First-principles data

| formula | space group | system | theory | remark | result |
|---|---|---|---|---|---|
| MgCdTe2 (magnesium cadmium telluride) | Pmn21 | cadmium-site vacancy | r2SCAN+rVV10 with HSE06 band edges | - | full width at half maximum of the emission band at 300 K for electron capture at charge -1 0.32 eV |
| GaN (gallium nitride) | - | titanium replacing gallium | r2SCAN with HSE06 band edges | further charges may be stable | FWHM at 300 K of the luminescence from hole capture by a centre of charge 0 0.52 eV |
| AgNiSbS3 | P212121 | Ni on Sb's site | r2SCAN with HSE06 band edges | - | FWHM at 300 K of the luminescence from hole capture by a centre of charge -1 0.21 eV |
| In2Se2S | I41md | interstitial sulfur | r2SCAN+rVV10 with HSE06 band edges | - | FWHM at 300 K of the luminescence from hole capture by a centre of charge -2 0.44 eV |
| ZrO2 (zirconium oxide) | P42/nmc | copper in an interstitial position | hybrid DFT (HSE06) | further charges may be stable | full width at half maximum of the emission band at 300 K for electron capture at charge +2 0.79 eV |
| InGa7N8 (indium gallium nitride) | Cm | nitrogen-site vacancy, on the 2a site, fractional coordinates 0.69, 0, 0.0 | r2SCAN with HSE06 band edges | further charges may be stable | full width at half maximum of the emission band at 300 K for electron capture at charge +3 0.50 eV |
| Mg3As2 | Ia-3 | Cu on Mg's site | r2SCAN with HSE06 band edges | further charges may be stable | full width at half maximum of the emission band at 300 K for electron capture at charge 0 0.26 eV |
| CdBeSe2 (cadmium beryllium selenide) | Pna21 | beryllium-site vacancy | r2SCAN with HSE06 band edges | further charges may be stable | full width at half maximum of the emission band at 300 K for electron capture at charge -1 0.37 eV |
| hexagonal MoTe2 | - | molybdenum-on-tellurium antisite defect | r2SCAN+rVV10 with HSE06 band edges | - | FWHM at 300 K of the luminescence from hole capture by a centre of charge -1 0.20 eV |
| Ba4La3F17 | P1 | interstitial F | r2SCAN with HSE06 band edges | - | full width at half maximum of the emission band at 300 K for electron capture at charge 0 1.04 eV |
| Ge | - | substitutional ruthenium dopant | r2SCAN with HSE06 band edges | further charges may be stable | FWHM at 300 K of the luminescence from hole capture by a centre of charge -1 0.23 eV |
| SrBiO2Br | Cmcm | oxygen-site vacancy | r2SCAN with HSE06 band edges | further charges may be stable | full width at half maximum of the emission band at 300 K for electron capture at charge +2 0.60 eV |